formula & symmetry & case & method & remark & result \\
\hline
Al6BAs7 & No. 160 & - & r²SCAN & - & density 3.820 g/cm³; mean distance to the nearest neighbour 2.374 Å; lattice constant a 3.936 Å; lattice constant c 67.78 Å; mean distance from the As site to its first shell of neighbours 2.413 Å \\
SnSiC2 & Pmm2 & - & rev-vdW-DF2 & - & density of states within about 0.2 eV of the Fermi level 0.336 states/eV per atom \\
Ba4CoAu & C2/m & - & PBEsol & - & volume 42 Å³/atom \\
Na4C4P3N & No. 42 & C2 atomic arrangement & r²SCAN & - & energy relative to the Fmm2 order -2.466 meV/atom \\
ZnInGaSe3Te & No. 1 & uniaxial strain ∥ [100]: -2.4% & HSE06 & - & electron effective mass 0.16 m_e \\
MnZn2 & No. 123 & - & PET-OMat-S (machine-learned potential) & not the ground state & volume 17 Å³/atom \\
Tl3SeO3F3 & R3m & - & r²SCAN & doubtful: two programs disagree under PBEsol & median energy of the optical transitions 6.690 eV \\
Cs4Mg2SnSi & No. 38 & - & PBEsol & - & volume 43 Å³/atom \\
2H delafossite YCuO2 & - & +2.4% equibiaxial strain in (10-10) & r²SCAN & - & volume 16 Å³/atom \\
FeNi4 & No. 87 & - & PBEsol & - & shear modulus (Hill average) 103.0 GPa; Young's modulus (Hill average) 267.8 GPa; Poisson's ratio (Hill average) 0.300; longitudinal speed of sound in a polycrystal 6.280 km/s; transverse speed of sound in a polycrystal 3.355 km/s; elastic Debye temperature 508.7 K \\
Bi2SbTe3 & No. 164 & - & BEEF-vdW & doubtful: it includes the strain energy of another functional's geometry & formation energy -0.2 eV/atom \\
ScCsTe2O8 & No. 164 & - & SCAN & - & theoretical band gap 3.4 eV \\
C2N4O4Te3 & No. 15 & - & r2SCAN+D3(BJ) & - & theoretical smallest direct gap 0.765 eV \\
MnFe2PtNi2 & No. 99 & +2% equibiaxial strain in (001), other strain components zero & PBEsol & doubtful & magnetic moment 0.0 μB/atom \\
K3NbO2SeS & No. 36 & - & r²SCAN & - & electron effective mass 1.24 m_e \\
CoPt2Cu3 & No. 47 & +1% equibiaxial strain in (001) & EAM (force field) & - & volume 12 Å³/atom \\